## CuAg₂Mg [Fmmm]
DFT-r2SCAN results
density of states within about 0.4 eV of the Fermi level: 0.276 states/eV per atom